We ran DFT (r2SCAN) on an O vacancy with added H near the interface of amorphous Al2O3 on amorphous SiO2 (1.2 Å into the amorphous Al2O3 from interface 1) (remark: one site in one model; one charge is only metastable; the glass itself may hold the carrier; the passivant doesn't stay bonded at the defect; its depth differs with its charge; the same calculation in HSE06 missed its lab check) and found that its +2/+1 trap level above the valence band edge of amorphous Al2O3 is -0.20 eV.